crystal & case & method & remark & result \\
\hline
(10$\bar{1}$0)-oriented β-Si$_{3}$N$_{4}$ with 4.5 NH$_{2}$ and 4.5 NH surface species per nm² & band of the symmetric C-H stretch of CH3 bonded to N (the lower in wavenumber of 2 such; one mode per cell) at the reacting site after the step N-H* + Hf(NMe2)4 → N-Hf(NMe2)3* + HNMe2, in-plane cell area of 1.3 nm² & rev-vdW-DF2 & the product may have lower forms & mean length of the bonds involved in the stretch 1.117 angstrom \\
α-cristobalite SiO2(101) with 4.9 single silanols per nm² & band of the antisymmetric N-H stretch of NH2 bonded to Hf (one mode per cell) at the reacting site after the step O-HfBr3* + NH3 → O-HfBr2(NH2)* + HBr (earlier: HfBr4 binds at O-H and loses Br as HBr), 1.6 nm² cell & r2SCAN+rVV10 & the product may have lower forms & mean length of the bonds involved in the stretch 1.015 angstrom; longitudinal Cartesian force constant between the bonded atoms 41.2 eV/Å² \\
a-InGaZnO$_{4}$, bare surface & band of the Ga-C stretch of CH3 bonded to Ga (one mode per cell) at the reacting site after the step AlMe2* → AlMe* + Me* (earlier: AlMe3 monomer dissociates at its bond to Me), in-plane cell area of 1.2 nm² & GGA-PBEsol & one small patch, and a learned potential made the glass; the product may have lower forms & mean length of the bonds involved in the stretch 1.930 angstrom \\